GGA-PBEsol gives InAs (Pa-3) a softest optical mode frequency at q = 0 (negative if unstable) of 40.65 cm^-1.

PET-OMat-S (machine-learned potential) gives Ag2GeSe2Te (Cmc21) a softest optical mode frequency at q = 0 (negative if unstable) of 22.53 cm^-1, a directionally averaged lattice thermal conductivity κ_L at 300 K of 0.450 W/mK and a direction-averaged lattice contribution to the thermal conductivity at 300 K with every element isotopically pure of 0.451 W/mK.

optB88-vdW gives HfPtGa (P6_3/mmc) a softest optical mode frequency at q = 0 (negative if unstable) of 50.22 cm^-1.

GGA-PBEsol predicts that CsBaBr3 (Pnma) (in the CsPbBr3 lattice) has a softest optical mode frequency at q = 0 (negative if unstable) of 11.96 cm^-1.

PET-OMat-S (machine-learned potential) gives V4NbGe4 (I4/m) a softest optical mode frequency at q = 0 (negative if unstable) of -110.8 cm^-1.

EAM (force field) predicts that WPd3 (I4/mmm) (+2% uniaxial strain along [110], other dimensions held) has a softest optical mode frequency at q = 0 (negative if unstable) of 111.9 cm^-1.

r²SCAN predicts that Pb3CdSnS5 (R3m) ([0001] axis strained uniaxially by +1%) has a softest optical mode frequency at q = 0 (negative if unstable) of 26.22 cm^-1.

GGA-PBEsol gives Zr2Pd2AlSb (I-42d) a softest optical mode frequency at q = 0 (negative if unstable) of 108.6 cm^-1.

vdW-DF2 gives AlInGaBAs4 (Pm) a softest optical mode frequency at q = 0 (negative if unstable) of 52.63 cm^-1.

PET-OMAD-S (machine-learned potential) predicts that CaZrPt2Al (I-4m2) has a softest optical mode frequency at q = 0 (negative if unstable) of 87.88 cm^-1.

GGA-PBEsol predicts that Nb4C2SiSn (P-6m2) has a softest optical mode frequency at q = 0 (negative if unstable) of 88.03 cm^-1, an ab-plane electron-phonon resistivity at 300 K of 18.70 μΩ-cm, an e-ph resistivity at 300 K (I ∥ c) of 61.09 μΩ-cm, a λ of 0.440 and an electronic mean free path at T = 300 K of 6.187 nm.

GGA-PBEsol gives SbGaO2S (P4mm) a softest optical mode frequency at q = 0 (negative if unstable) of 70.88 cm^-1, an ε_∞ (isotropic average) of 8.042, a directionally averaged long-wavelength refractive index of 2.836 and a birefringence (n_e − n_o) of -0.469.

r²SCAN gives Hf3C2O (P-3m1) a softest optical mode frequency at q = 0 (negative if unstable) of 92.20 cm^-1.

SevenNet-0 (machine-learned potential) gives ordered Ta0.5Nb0.5AsO5 (Amm2) a softest optical mode frequency at q = 0 (negative if unstable) of 42.70 cm^-1.

PET-OMat-S (machine-learned potential) predicts that Ru2NiAl3 (P4/mmm) (in the Ru2RhAl3 lattice) has a softest optical mode frequency at q = 0 (negative if unstable) of 115.7 cm^-1.

HSEsol gives KBeSb (P-6m2) a softest optical mode frequency at q = 0 (negative if unstable) of 94.55 cm^-1.